DFT results

NiP3W2 (space group No. 12) by DFT-r2SCAN -> shear modulus 112 GPa, Young's modulus 287 GPa, Poisson ratio 0.28, density 10.3 g/cm³, hydrostatic bulk modulus 213 GPa, universal anisotropy index 0.58